Simulation summary

[optB88-vdW] Pt5Pd3 in P4/mmm, (110) surface, 9.8 Å film: density of electronic states g(E) within roughly 0.2 eV on either side of the Fermi level = 1.824 states/eV per atom
[optB88-vdW] InVO4-I: calculated widest band gap in the vicinity of the Fermi level = 2.936 eV, calculated energy gap between occupied and unoccupied states = 2.936 eV
[r2SCAN+D3(BJ)] CaCuAs in P-6m2, neutral Ca vacancy, 24-atom cell, from the pure elements: formation energy = 3.73 eV
[DFT-PBEsol] RuPd7 in Fm-3m: density of electronic states g(E) within roughly 0.4 eV on either side of the Fermi level = 1.595 states/eV per atom